Computed values

## gas-phase Ti(N(CH$_3$)$_2$)4 + H$_2$O$_2$ → Ti(N(CH$_3$)$_2$)3(OOH) + HN(CH$_3$)$_2$
ωB97X-D3(BJ) results
Δ‡S at 298 K and 1 bar (singlet PES, referenced to separated reactants): -193.0 J/(mol K)
change in zero-point energy on going from the free reactants to the singlet transition state: 1.9 kJ mol⁻¹

## gas-phase reaction Zr(NiPr2)(OMe)3 → ZrH(OMe)3 + iPrN=CMe2
PBE0-D3(BJ) results
remark: not checked against measurements; the saddle lies below the separated products
one-step activation entropy at 298 K and 1 bar: -26 J/(mol K)

## gas-phase silyl group transfer between MoO$_2$F$_2$ and Si$_2$Cl$_6$ producing MoO$_2$(SiCl$_3$)F and SiCl$_3$F
ωB97X-D3(BJ) results
Δ‡S at 298 K and 1 bar (singlet PES, referenced to separated reactants): -191.2 J/(mol K)
change in zero-point energy on going from the free reactants to the singlet transition state: 2.8 kJ mol⁻¹

## gas-phase proton-transfer reaction WBr5 + H2O2 → W(OOH)Br4 + HBr
ωB97X-D3(BJ) results
Δ‡S at 298 K and 1 bar (doublet PES, referenced to separated reactants): -170.9 J/(mol K)
zero-point energy correction to the activation enthalpy from separated reactants (doublet pathway): -10.3 kJ mol⁻¹

## gas-phase proton-transfer reaction RuCl3F + HF → RuCl2F2 + HCl
ωB97X-D3(BJ) results
remark: a ground state's spin is unsure; spin-contaminated
Δ‡S at 298 K and 1 bar (singlet PES, referenced to separated reactants): -141.4 J/(mol K)
change in zero-point energy on going from the free reactants to the singlet transition state: -3.2 kJ mol⁻¹

## gas-phase formation of WH$_3$(CH$_3$)$_3$ and CH$_4$ from WH$_2$(CH$_3$)$_4$ and H$_2$ by protonolysis
ωB97X-D3(BJ) results
Δ‡S at 298 K and 1 bar (singlet PES, referenced to separated reactants): -135.1 J/(mol K)
change in zero-point energy on going from the free reactants to the singlet transition state: 19.8 kJ mol⁻¹

## the gas-phase protolysis Ni(EtCp)2 + CH3OH → Ni(CH3O)(EtCp) + EtCpH, EtCpH: 1-ethylcyclopentadiene
ωB97X-D3(BJ) results
triplet-path activation entropy from the free reactants (298 K, 1 bar): -169.7 J/(mol K)
zero-point correction to the triplet barrier height measured from the separated reactants: -7.9 kJ mol⁻¹

## gas-phase silyl group transfer between ZrCl$_4$ and Si$_2$Cl$_6$ producing Zr(SiCl$_3$)Cl$_3$ and SiCl$_4$
ωB97X-D3(BJ) results
Δ‡S at 298 K and 1 bar (singlet PES, referenced to separated reactants): -187.3 J/(mol K)
change in zero-point energy on going from the free reactants to the singlet transition state: 2.8 kJ mol⁻¹